DFT results

According to rev-vdW-DF2, NiCp2 adsorbed on Al-terminated Ni2Al3(10-11) has a zero-point energy change on adsorption of 0 eV, a net Bader charge on the adsorbate of -1.26 e, a work function change on adsorption (one adsorbate per 1.93 nm²) of 0.19 eV and a highest harmonic wavenumber of the adsorbate of 3154 cm-1.
At the rev-vdW-DF2 level, the reaction CH3CH2OH* → CH2CH2OH* + H* on Ir(111) precovered with 2.9 PF3 per nm² (1.03 nm² cell) shows a C-H distance in the transition state (breaking bond) of 1.47 Å, a magnitude of the transition state's imaginary frequency (rigid slab) of 797 cm-1, a net Bader charge on the adsorbate in the transition state of 0.15 e and a zero-point correction to the forward barrier of -0.14 eV.
According to rev-vdW-DF2, the band of the bend of OH bonded to Ga and In (the 2nd highest in wavenumber of 3 such; one mode per cell) at the reacting site after the step O-H* + O-SiH2(NEt2)* → (O)2SiH2* + HNEt2 (earlier: SiH2(NEt2)2 binds at O-H and loses NEt2 as HNEt2) on a-InGaZnO4 terminated by OH at an areal density of 6.9 nm⁻² (simulation cell of 1.2 nm²) (remark: such values missed their lab check in r2SCAN+rVV10; one small patch, and a learned potential made the glass; the product may have lower forms) has a harmonic wavenumber of 927 cm-1.
At the RPBE on rescaled r2SCAN geometries level, C migration by the interstitial mechanism in NiSi2 [Fm-3m] (remark: not checked against measurements) shows a migration barrier for diffusion in three dimensions (without zero-point energy) of 0.43 eV and a migration barrier for diffusion in three dimensions (with zero-point energy from r2SCAN) of 0.41 eV.
According to r2SCAN+rVV10, the band of the O-H stretch of hydrogen-bonded OH bonded to Si (one mode per cell) at the reacting site after the step O-HfCl3* + O → O-HfOCl2* + Cl (earlier: HfCl4 binds at O-H and loses Cl as HCl) on (101)-oriented alpha-cristobalite SiO2 with 4.9 Q3 Si-OH surface sites per nm² (simulation cell of 1.6 nm²) (remark: not checked against measurements; the product may have lower forms) has an infrared intensity (per cell, field normal to the surface) of 250 km/mol.
At the r²SCAN level, an O atom (bonded to 1 In and 2 Ga; 3.06 Å from the defect) at an O vacancy holding one H (charge +1; as H on metal; the missing O was bonded to 2 In and 2 Ga; nearest metals Ga at 2.0 Å, In at 2.0 Å, In at 2.2 Å, Ga at 2.5 Å and Ga at 3.7 Å) in amorphous In-Ga oxide (In:Ga = 2:1) (remark: such values missed their lab check; a learned potential made the glass) shows a quadrupole coupling C_Q of ¹⁷O of 4.08 MHz and a field-gradient asymmetry η of 0.85.
According to r2SCAN ΔSCF on r2SCAN+rVV10 geometries, a surface O atom (bonded to Ge, and to Si of the adsorbate; 0.1 Å above the adsorbate-free surface's top heavy atom) beside the adsorbed product of the step O-H* + SiH(NMe2)3 → O-SiH(NMe2)2* + HNMe2 on Ge(100)-(2×1) with every dimer capped by one OH and one H, the OH groups aligned on one side of the row (adsorption density 0.78 nm⁻²) (remark: its lab check passed, but had no case like this; the product may have lower forms) has a core-level O 1s binding energy (from the vacuum level of the adsorbate-free surface, calibrated to one measured line) of 535.47 eV.
At the r2SCAN+rVV10 level, the reaction Si-CH3 + CH3OH → Si-OCH3 + CH4 of one molecule with one Si-CH3 bond in porous organosilicate glass (SiCOH) with two methyl groups to three Si (modelled as Si27C18O45H54) (at one 1.84 Å bond picked as typical, with the attacked Si bonded to 3 O and 1 C, and the leaving C to 3 H and 1 Si at angles of 109°, 111° and 112° to the bond, in the product) (remark: the glass is a bond-switching model) shows a Bader charge of the attacked Si of 3.26 e and a Bader charge of the molecule's O of -1.39 e.
At the rev-vdW-DF2 level, the AbA–BcB stacking of bilayer MoSSe with its Se-Mo-S sheets in Se-to-Se contact (out-of-plane pressure of 2 GPa, stacking labeled bottom to top, anions in uppercase) (remark: not checked against measurements) shows an electrostatic potential step (vacuum above minus below) of -62.3 mV, an interlayer shear mode of rigid layers of 25.0 cm-1, an interlayer breathing mode of rigid layers of 43.1 cm-1, a splitting of the top two valence bands at K of 76 meV and a mean electrostatic potential at the upper layer's atoms minus the lower's of -57.4 mV.
At the r2SCAN+rVV10 level, a Cl atom (bonded to W, and to 2 Ru of the surface) of intact adsorbed WCl5 on Ru(0001), with a quarter layer of O in hcp hollows (2×2) (coverage 0.99 per nm²) shows a bond length Cl-W of 2.55 Å, a bond length Cl-Ru (to the surface) of 2.46 Å and a height above the adsorbate-free surface's top heavy atom of 1.0 Å.
According to collision-limit rate theory on r2SCAN-D4//ωB97X-D3(BJ), the gas-phase ligand-exchange reaction TaH2Cl3 + BH3 → TaH3Cl2 + BH2Cl (remark: not checked against measurements; no saddle was found, and the real rate may be far lower; the pair may be trapped as a complex) has a log10 of an upper bound on the rate constant in cm³ molecule⁻¹ s⁻¹ (100 °C, high-pressure limit) of -16.4, a log10 of an upper bound on the rate constant in cm³ molecule⁻¹ s⁻¹ (200 °C, high-pressure limit) of -14.6, a log10 of an upper bound on the rate constant in cm³ molecule⁻¹ s⁻¹ (300 °C, high-pressure limit) of -13.5 and a log10 of an upper bound on the rate constant in cm³ molecule⁻¹ s⁻¹ (400 °C, high-pressure limit) of -12.6.
At the r2SCAN+rVV10 level, CoCp(CO)2 adsorbed on bare NiSi(010), in the setting Pnma, whose b is the shortest axis (molecular adsorption, coverage 0.89 nm⁻²) (remark: not checked against measurements; partly dissociated, with a bond stretched by over 18%; the thin slab distorts; the surface is metastable, as it has a lower form) shows an adsorption energy (negative if bound) of -3.53 eV.
At the HISS level, an O vacancy with added H and F near the a-SiO2/a-InGaZnO4 interface (distance from interface 2 into the amorphous InGaZnO4: 1.2 Å) (remark: one site in one model; shallow levels aren't counted) shows a stable charge with the Fermi level at the VBM of amorphous InGaZnO4 of 2 e and a stable charge with the Fermi level at the CBM of amorphous InGaZnO4 of 0.00 e.
According to HSE06 on r2SCAN geometries, an O atom (bonded to 1 Ga and 2 Zn; 2.39 Å from the defect) at interstitial H (charge -1; as H on metal; nearest metals Ga at 1.7 Å, Ga at 1.8 Å, Zn at 2.7 Å, Zn at 3.0 Å and Ga at 3.1 Å) in amorphous Ga-Zn-O with Ga:Zn = 2:1 (remark: such values missed their lab check; a learned potential made the glass; usually not the lowest form at this charge) has a quadrupole coupling C_Q of ¹⁷O of 4.43 MHz.
At the HISS level, Ni on La's site in hexagonal La2O3 [P-3m1] (net spin 6 μB at charge +3 and 5 μB at charge +2) (remark: the same atoms are lower as another defect; the spin is unsure; the host also self-traps holes; such barriers missed their lab check, and real ones can be far lower) shows a classical capture barrier from the configuration-coordinate curves (hole capture at charge +2) of 0.00 eV and a Marcus capture barrier (hole capture at charge +2) of 0.00 eV.
According to r²SCAN, Sb on Ta's site in amorphous Ta40W35Si25 (mean over sites) (remark: not checked against measurements; a learned potential made the glass; only 2 sites gave a value) has a substitution energy (against bulk Sb and bulk Ta) of 2.37 eV.
At the r2SCAN+rVV10 level, the W(110)/wz-ZnO(0001)/W(110) heterostructure under short-circuit conditions (8 cation monolayers thick, bcc tungsten strained to fit the film, single domain) (remark: not checked against measurements; an interface reacted; sensitive to the k-mesh; a band edge is near the Fermi level in r2SCAN+rVV10, so carriers may spill into the film) shows an electric displacement field in the film's middle of 86.3 μC/cm².
At the HSE level, N on O's site near the interface of SiO2 on Si(001) (0.3 Å into Si from interface 2, 2-fold Si-coordinated site) (remark: one site in one model) shows a net spin moment (charge state -1) of 0.00 μB, a length of the N atom's shortest bond, to Si (charge state -1) of 1.634 Å and an intrinsic atomic orbital (IAO) charge of the N atom (charge state -1) of -1.16 e.
According to LAK on r2SCAN geometries, an In atom (neighbours O at 2.15, 2.20, 2.21, 2.21 and 2.45 Å; H at 1.83 Å; nearest metal In at 3.00 Å; 1.83 Å from the defect) at an O vacancy holding two H (charge 0; as two H on metals; the missing O was bonded to 1 In and 2 Ga; nearest metals Ga at 1.8 Å, In at 2.2 Å, Ga at 2.4 Å, Ga at 3.4 Å and Ga at 3.8 Å) in a-In–Ga–Zn–O with cation ratio In:Ga:Zn = 2:3:1 (remark: such values missed their lab check, which had only other elements; a learned potential made the glass) has a quadrupole coupling C_Q of ¹¹⁵In of -266 MHz and a field-gradient asymmetry η of 0.27.
According to RPBE on rescaled r2SCAN geometries, a freestanding (0001) thin film (t = 1.16 nm) of Ti [P63/mmc, no. 194] (5-layer slab at 300 K, current in the [1-100] direction) (remark: not checked against measurements; functionals differ widely on its moments) has a ballistic conductance per width (Fermi level shifted by -0.2 eV) of 9.78 G₀/nm, a ballistic conductance per width (Fermi level shifted by -0.1 eV) of 8.49 G₀/nm, a ballistic conductance per width (Fermi level shifted by +0.1 eV) of 10.5 G₀/nm and a ballistic conductance per width (Fermi level shifted by +0.2 eV) of 14.0 G₀/nm.
At the LAK on r2SCAN geometries level, an In atom (bonded to 5 O; 3.35 Å from the defect) at interstitial H (charge +1; as a hydroxyl; nearest metals Ga at 2.4 Å, In at 2.6 Å, In at 2.7 Å, In at 2.9 Å and Ga at 3.1 Å) in amorphous In-Ga oxide (In:Ga = 1:2) (remark: such values missed their lab check, which had only other elements; a learned potential made the glass) shows a quadrupole coupling C_Q of ¹¹⁵In of 349 MHz.
At the RPBE ΔSCF on r2SCAN+rVV10 geometries level, a Si atom (in C3H9Si; bonded to 3 C, and to Si and Ti of the surface) of reacted SiMe3(OMe) (split into C3H9Si (on Si and Ti) and CH3O (on Ti)) on clean (001) face of TiSi2 in the C54 structure (adsorption density 0.64 nm⁻²) (remark: not checked against measurements; the thin slab distorts; the surface is metastable, as it has a lower form; other products may be lower) shows a core-level Si 2p3/2 binding-energy shift (relative to Si bonded to O and 3 C in gaseous SiMe3(OMe), after adding the adsorbate-free surface's work function) of -2.47 eV.
At the HSE06+rVV10 on r2SCAN+rVV10 geometries level, one Sr atom on free-standing monolayer 1T-HfS2 with one S vacancy in the upper face (remark: the same calculation in r2SCAN+rVV10 missed its lab check; the path didn't fully converge) shows an energy relative to the free atom (at the transition state for passing through) of 0.22 eV and an energy relative to an adatom on the pristine sheet (at the transition state for passing through) of 3.54 eV.
According to r2SCAN+rVV10, a shorted capacitor of tetragonal (P4mm) PbZr0.5Ti0.5O3 (001) between Ag(001) electrodes (16 cation planes thick, ending in (Zr,Ti)O2 below and PbO above, ordered alloy, fcc Ag strained to fit the film, single domain, polarized away from the top interface, planes counted from the interface that the polarization points away from) (remark: not checked against measurements; an interface reacted) has a mean cation Bader charge in cation plane 13 of 1.40 e, a mean cation Bader charge in cation plane 14 of 2.46 e, a mean cation Bader charge in cation plane 15 of 1.40 e and a mean cation Bader charge in cation plane 16 of 2.28 e.